InGaZnO$_4$ in the amorphous state, O atom (bonded to 2 In, 1 Ga and 1 Zn; 3.54 Å from the defect) at an O vacancy holding one H (charge -1; as H on metal; the missing O was bonded to 2 In and 1 Zn; nearest metals In at 2.0 Å, In at 2.1 Å, Zn at 2.4 Å, Ga at 2.8 Å and Ga at 2.9 Å)
functional: r2SCAN
remark: such values missed their lab check; a learned potential made the glass; metals trap two of the electrons, and in HSE06 such forms are almost never as stable as charge +1
quadrupole coupling C_Q of ¹⁷O: -2.93 MHz
field-gradient asymmetry η: 0.33